gas-phase MoO₂F₂ fragmenting into MoO₂F and atomic fluorine was studied in B2GP-PLYP-D3(BJ)//ωB97X-D3(BJ) (remark: not checked against measurements), where its 0 K bond dissociation energy equals 5.69 eV.

Within B2GP-PLYP-D3(BJ)//ωB97X-D3(BJ), the gas-phase dissociation MoCpBr → MoCp + Br (remark: not checked against measurements) is found to have a 0 K bond dissociation energy of 4.91 eV.

Within PBE0-D3(BJ)//ωB97X-D3(BJ), gas-phase SiF₃Br fragmenting into SiF₂Br and atomic fluorine (remark: not checked against measurements) is found to have a 0 K bond dissociation energy of 6.54 eV.

gas-phase GeH(OH)₃ fragmenting into Ge(OH)₃ and atomic hydrogen was studied in ωB97M-V//ωB97X-D3(BJ) (remark: not checked against measurements), where its 0 K bond dissociation energy equals 3.48 eV.

Within B2GP-PLYP-D3(BJ)//ωB97X-D3(BJ), gas-phase N₂H₄ fragmenting into N₂H₃ and atomic hydrogen (parent molecule: hydrazine) (remark: not checked against measurements) is found to have a 0 K bond dissociation energy of 3.36 eV.

the gas-phase dissociation iPr → CH3CH + CH3 (parent molecule: isopropyl radical) was studied in r²SCAN-D4//ωB97X-D3(BJ) (remark: not checked against measurements; a ground state's spin is unsure), where its 0 K bond dissociation energy equals 3.93 eV.

Within ωB97M-V//ωB97X-D3(BJ), gas-phase MoOCl₂ fragmenting into MoCl₂ and atomic oxygen (remark: not checked against measurements) is found to have a 0 K bond dissociation energy of 6.52 eV.

Within PBE0-D3(BJ)//ωB97X-D3(BJ), the gas-phase dissociation InF(OH) → InF + OH (remark: not checked against measurements) is found to have a 0 K bond dissociation energy of 1.49 eV.